Calculated properties

C7H5BrClNO2 (P1) by r2SCAN+rVV10 shifted to the HSE06 gap => refractive index at 589 nm (at 19° from a) 1.61, refractive index at 589 nm (at 28° from b) 1.86, refractive index at 589 nm (perpendicular to the ab plane) 1.97
C2H3KS3 (P21/c) by r2SCAN+rVV10 shifted to the HSE06 gap => refractive index at 589 nm (at 9° from c) 1.83, refractive index at 589 nm (along b) 1.93, refractive index at 589 nm (nearly perpendicular to the bc plane) 2.16
Rb3AgO3 (P-1) by r2SCAN shifted to the HSE06 gap => refractive index at 589 nm (at 41° from a) 1.73, refractive index at 589 nm (nearly perpendicular to the ac plane) 2.15, refractive index at 589 nm (at 41° from c) 2.35
C5H7N3S (P21/c) by r2SCAN+rVV10 shifted to the HSE06 gap => refractive index at 589 nm (at 9° from a) 1.59, refractive index at 589 nm (nearly perpendicular to the ab plane) 1.86, refractive index at 589 nm (along b) 2.00
GeAsP (P21) by r2SCAN+rVV10 shifted to the HSE06 gap => refractive index at 589 nm (at 41° from a) 4.18, refractive index at 589 nm (at 41° from c) 4.31, refractive index at 589 nm (along b) 4.30
NiGaIO6 (P-31c) by r2SCAN shifted to the HSE06 gap => refractive index at 589 nm (across c) 2.04, refractive index at 589 nm (along c) 2.00
Tb2GeTaN5 (Cmc21) by r2SCAN shifted to the HSE06 gap => refractive index at 589 nm (along a) 3.19, refractive index at 589 nm (along b) 3.07, refractive index at 589 nm (along c) 2.96
C14H10Cl2N4 (C2/c) by r2SCAN+rVV10 shifted to the HSE06 gap => refractive index at 589 nm (along b) 1.77, refractive index at 589 nm (at 6° from c) 1.82, refractive index at 589 nm (nearly perpendicular to the bc plane) 2.06
C16H16BClFeO3 (P-1) by r2SCAN+rVV10 shifted to the HSE06 gap => refractive index at 589 nm (at 35° from a) 1.71, refractive index at 589 nm (at 47° from c) 1.77, refractive index at 589 nm (at 43° from b) 1.86
CaCrO(PO4) (C2/c) by r2SCAN+U shifted to the HSE06 gap => refractive index at 589 nm (nearly perpendicular to the bc plane) 1.76, refractive index at 589 nm (along b) 1.84, refractive index at 589 nm (at 3° from c) 1.94
LaPrNd2O4Se3 (Amm2) by r2SCAN shifted to the HSE06 gap => refractive index at 589 nm (along a) 4.48, refractive index at 589 nm (along b) 2.40, refractive index at 589 nm (along c) 2.31
rhombohedral GST-427 by r2SCAN+rVV10 shifted to the HSE06 gap => refractive index at 589 nm (across c) 4.11, refractive index at 589 nm (along c) 4.71 [lab value: Ge4Sb2Te7 (amorphous): refractive index = 3.4 (film, at 405 nm, 298 K)]